DFT results

DFT (r2SCAN) run on VCoGa (#189) finished: main component Vzz of the EFG tensor at V = -4.49 ×10²¹ V/m², EFG asymmetry parameter η at the V site = 0.86, unsigned quadrupole coupling constant (QCC) of V = 5.65 MHz, highest-frequency V NQR line = 1.12 MHz, main component Vzz of the EFG tensor at Ga = 7.76 ×10²¹ V/m², EFG asymmetry parameter η at the Ga site = 0.07
r2SCAN+U run on LiScPuCl6 (#163) finished: ΔE_hull = 20 meV/atom, ρ = 3.70 g cm⁻³
hybrid DFT (HSE06) run on 84R-carborundum finished: computed bandgap = 2.87 eV; vs expt.: SiC (2H, P63mc): band gap 3.33 eV
r2SCAN+rVV10 run on AgMn(IO3)4 (#2) finished: ΔE_hull = 6 meV/atom, E_coh per atom = 3.19 eV/atom, ρ = 5.54 g cm⁻³, heat of formation with spin-orbit effects included = -0.586 eV/atom
DFT (r2SCAN) run on Ni5Zn (#189) finished: Ni 3d partial density of states at the Fermi level per eV per Ni atom = 1.47, Zn 3d partial density of states at the Fermi level per eV per Zn atom = 0.021
DFT (r2SCAN) run on Hf6CoGe2 (#189) finished: volume = 18.8 Å³/atom
DFT (r2SCAN) run on CaPd5Bi2 (#139) finished: interband part of Im ε(ω) at a photon energy of 0.5 eV = 80, interband part of Im ε(ω) at a photon energy of 0.75 eV = 60, interband part of Im ε(ω) at a photon energy of 1 eV = 41, interband part of Im ε(ω) at a photon energy of 1.25 eV = 32, interband part of Im ε(ω) at a photon energy of 1.5 eV = 27, interband part of Im ε(ω) at a photon energy of 2 eV = 21
DFT (r2SCAN) run on TiPd7Cu4 (#164) finished: Fermi-level density of states = 0.47 per eV per atom
r2SCAN+SOC run on CuScSeS (#12) finished: spin-orbit split-off energy = 0.13 eV, spin-splitting energy ΔE (VB) = 0.00 meV, valence-band linear Rashba/Dresselhaus spin-splitting coefficient = 0.00 eV Å, energy separation of the spin-split conduction bands = 0.00 meV, conduction band spin splitting parameter αc = 0.00 eV Å
hybrid DFT (HSE06) run on RbGaI2 (#166) finished: computed bandgap = 3.40 eV
r2SCAN+rVV10 run on SrAg2Te2 (P-3m1) finished: ΔE_hull = 21 meV/atom, E_coh per atom = 3.50 eV/atom, ρ = 6.43 g cm⁻³, heat of formation with spin-orbit effects included = -0.836 eV/atom
r2SCAN+U+rVV10 run on NaCuNpCl6 (P-31c) finished: Cu–Cl nearest-neighbor distance = 2.54 Å, Np–Cl nearest-neighbor distance = 2.61 Å, Na–Cl nearest-neighbor distance = 2.76 Å
DFT (r2SCAN) run on Au2SbSe (Cm) finished: elastic constant C11 = 28.0 GPa, elastic constant C12 = 19.8 GPa, elastic constant C13 = 26.3 GPa, elastic constant C22 = 94.0 GPa, elastic constant C23 = 47.0 GPa, elastic constant C33 = 64.3 GPa
DFT (r2SCAN) run on ScMn2Si2 (#57) finished: mean Bader basin volume V_Bader of Sc = 10.5 Å3, mean Bader basin volume V_Bader of Mn = 13.0 Å3, mean Bader basin volume V_Bader of Si = 17.6 Å3
DFT (r2SCAN) run on Nb4CoP (#124) finished: reflectance at a wavelength of 450 nm = 57 %, reflectance at a wavelength of 550 nm = 61 %, reflectance at a wavelength of 633 nm = 60 %, reflectance at a wavelength of 650 nm = 61 %
r2SCAN+rVV10 run on ordered GaSe0.5S0.5 (#164) finished: volume = 23.1 Å³/atom
DFT (r2SCAN) run on K2ThGe2O6 (#12) finished: effective mass of electrons = 1.30 m_0
r2SCAN+rVV10 run on AgBi2 (C2/m) finished: Fermi-level density of states = 0.41 per eV per atom
r2SCAN+rVV10 run on TbTmGeCl2 (#156) finished: formation energy = -1.94 eV/atom
DFT (r2SCAN) run on AgGa5Al2 (P1) finished: mean Bader basin volume V_Bader of Ag = 19.6 Å3, mean Bader basin volume V_Bader of Ga = 18.7 Å3, mean Bader basin volume V_Bader of Al = 14.2 Å3
DFT (r2SCAN) run on FrKH4 (#1) finished: energy offset between the first and second valence bands = 0.18 eV
r2SCAN+rVV10 shifted to the HSE06 gap run on Cs3SrPb2Cl9 (P-3m1) finished: lowest photon energy with direct absorption coefficient α_dir ≥ 1 μm⁻¹ = 4.27 eV, computed excess of the optical onset over the energy gap = 0.09 eV, lowest photon energy with direct absorption coefficient α_dir ≥ 10 μm⁻¹ = 4.55 eV, direct optical absorption coefficient α at λ = 589 nm = 0.00 per μm, limiting efficiency of a 0.5-micrometre-thick solar cell based on the direct absorption spectrum = 0.0 %
DFT (r2SCAN) run on MgZrZn2 (#123) finished: mean atoms-in-molecules (AIM) charge on Mg = 1.53 e, mean atoms-in-molecules (AIM) charge on Zr = 1.04 e, mean atoms-in-molecules (AIM) charge on Zn = -1.29 e
r2SCAN+U run on Ra4CaCu2O6(CO3) (#38) (remark: Its Cu is formally divalent, but has no moment here. Opposed spins weren't tried, and may lie lower and have a far wider gap, so this state and its values may be false) finished: main component Vzz of the EFG tensor at Ra = -18.3 ×10²¹ V/m², EFG asymmetry parameter η at the Ra site = 0.40, main component Vzz of the EFG tensor at Ca = 1.52 ×10²¹ V/m², EFG asymmetry parameter η at the Ca site = 0.52, unsigned quadrupole coupling constant (QCC) of Ca = 1.50 MHz, highest-frequency Ca NQR line = 0.312 MHz